Simulation summary

LDA gives WMoO6 (Imma, orthorhombic) a longest center-to-vertex distance in the W coordination polyhedron of 1.890 Å.
PBEsol gives W3Mo2Si10 (C2/m, monoclinic) (uniaxially strained by +3% along [010]) a longest center-to-vertex distance in the W coordination polyhedron of 2.629 Å and an average transverse strain of -0.564 %.
PBE gives WCrGe2Si2 (Amm2, orthorhombic) a longest center-to-vertex distance in the W coordination polyhedron of 2.737 Å.
PBE predicts that W2MoO9 (Cmmm, orthorhombic) (-1% biaxial strain parallel to (010)) has a longest center-to-vertex distance in the W coordination polyhedron of 1.916 Å and a strain component in the direction normal to (010) of 0.319 %.
PBEsol gives Nb2W3 (Fmmm, orthorhombic) (-3% biaxial strain parallel to (001)) a longest center-to-vertex distance in the W coordination polyhedron of 3.215 Å and a strain component in the direction normal to (001) of 3.034 %.
r²SCAN predicts that W2Mo3 (C2/m) (-1.5% uniaxial strain along [100]) has a longest center-to-vertex distance in the W coordination polyhedron of 2.750 Å and an average transverse strain of 0.431 %.
r²SCAN predicts that Ta2WCN2 (Pm) (+3.6% uniaxial strain along [001]) has a longest center-to-vertex distance in the W coordination polyhedron of 2.165 Å and an average transverse strain of -0.919 %.
PBEsol gives W3Mo2 (Fmmm) a longest center-to-vertex distance in the W coordination polyhedron of 2.736 Å.
PBE gives TiWO5 (Amm2, orthorhombic) (-4.5% biaxial strain parallel to (100)) a longest center-to-vertex distance in the W coordination polyhedron of 1.998 Å and a strain component in the direction normal to (100) of 0.607 %.
r2SCAN+D3(BJ) gives orthorhombic tungsten(IV) telluride (uniaxially strained by -2% along [010]) a longest center-to-vertex distance in the W coordination polyhedron of 2.815 Å and an average transverse strain of 0.531 %.
r²SCAN gives TaW (Cmmm) (-1.5% uniaxial strain along [010]) a longest center-to-vertex distance in the W coordination polyhedron of 2.796 Å and an average transverse strain of 0.558 %.
PBE predicts that Bi2TiWO8 (C2, monoclinic) (uniaxially strained by -1.2% along [010]) has a longest center-to-vertex distance in the W coordination polyhedron of 1.892 Å and an average transverse strain of 0.212 %.
PBEsol gives WC3O8 (C2, monoclinic) (at a pressure of 4 GPa) a longest center-to-vertex distance in the W coordination polyhedron of 1.980 Å and a volumetric strain of -3.240 %.
PBE+D3(BJ) predicts that W4SeS7 (Cm, monoclinic) (-2.4% biaxial strain parallel to (100)) has a longest center-to-vertex distance in the W coordination polyhedron of 2.519 Å and a strain component in the direction normal to (100) of 0.829 %.
r2SCAN+D3(BJ) gives WMo3S6Se2 (Cm, monoclinic) (+4.5% biaxial strain parallel to (100)) a longest center-to-vertex distance in the W coordination polyhedron of 2.556 Å and a strain component in the direction normal to (100) of -1.672 %.
PBEsol predicts that WMo (Cmme, orthorhombic) (+0.8% biaxial strain parallel to (001)) has a longest center-to-vertex distance in the W coordination polyhedron of 2.743 Å and a strain component in the direction normal to (001) of -0.728 %.